Computed values

* Al2AsP (P3m1), (10-10) biaxial strain, ε = +1.5%: DFT (PBE) ε(0) 11.2
* Na2CO3 (C2/m), -2.4% biaxial strain in the (001) plane: PBE0@PBE calculated E_gap 6.48 eV
* HfNb4N5 (Immm), at 15 GPa: DFT (PBEsol) N(E) within ~0.2 eV of E_F 0.331 states/eV per atom
* AlB2N2P (P-6m2), at 3 GPa: PBE+D3(BJ) cell volume per atom 11.9 A^3/atom
* PbSi2N4 (Cc): hybrid DFT (HSE06) calculated E_gap 2.20 eV
* Sn2GeTe3 (P-3m1), uniaxial [1-100] strain of +2.4%: DFT-LDA strain energy per atom 1.460 meV atom⁻¹, uniaxial stress (+ tensile, − compressive) 0.799 GPa
* CdZnO2 (R3m): DFT (PBE) enthalpy of formation -1.17 eV/atom
* BaSrTi2O6 (Fm-3m), uniaxial [111] strain of +1.5%: DFT (PBEsol) strain energy per atom 2.483 meV atom⁻¹, uniaxial stress (+ tensile, − compressive) 4.332 GPa